According to DFT-HSE06, monoclinic thallium indium telluride (TlIn3Te6) [Cm] has a computed minimum direct energy gap of 1.25 eV. According to r²SCANh, monoclinic Cd5(BO3)3F [Cm] has a computed minimum direct energy gap of 3.22 eV, a volumetric mass density of 5.86 g/cm3 and a decomposition energy ΔEd (compound minus competing phases) of 1 meV atom⁻¹. According to DFT-HSE06, orthorhombic cesium magnesium iron selenide (CsMgFeSe3) [Cmcm] has a computed minimum direct energy gap of 2.34 eV. At the HSEsol level, hexagonal lithium yttrium bromide (LiYBr2) [P63/mmc] shows a computed minimum direct energy gap of 1.08 eV, a volumetric mass density of 4.84 g/cm3 and a decomposition energy ΔEd (compound minus competing phases) of 155 meV atom⁻¹. At the DFT-HSE06 level, tetragonal CaZnSbF [P4/nmm] shows a computed minimum direct energy gap of 0.98 eV. According to DFT-r2SCAN, monoclinic thallium manganese fluoride (TlMnF4) [C2/c] has a computed minimum direct energy gap of 1.60 eV. At the DFT-HSE06 level, orthorhombic Pd2SeS4 [Cmcm] shows a computed minimum direct energy gap of 1.32 eV. According to DFT-HSE06, tetragonal silver copper fluoride (Ag3CuF6) [I4/m] has a computed minimum direct energy gap of 1.92 eV and a volumetric mass density of 5.86 g/cm3. At the DFT-HSE06 level, orthorhombic PtSiS [Pca21] shows a computed minimum direct energy gap of 2.35 eV. At the DFT-HSE06 level, monoclinic Tl2Ag2SiS4 [C2/c] shows a computed minimum direct energy gap of 2.73 eV. At the DFT-HSE06 level, Ca2ZrO4 [P21/c] shows a computed minimum direct energy gap of 5.71 eV. According to r²SCAN+U, tetragonal LiCrGeO4 [P4122] has a computed minimum direct energy gap of 3.86 eV.